Computed values

Al2Cu2S3Te (space group C2, no. 5) / r2SCAN / harmonic mean of the directional hole effective masses 0.555 m₀ / Hill shear modulus 34.40 GPa / Hill Young's modulus E_H 89.79 GPa / Poisson's ratio (Voigt–Reuss–Hill average) 0.305 / longitudinal sound velocity v_l (polycrystalline) 5.448 km s⁻¹ / transverse wave speed c_T in a polycrystalline solid 2.886 km s⁻¹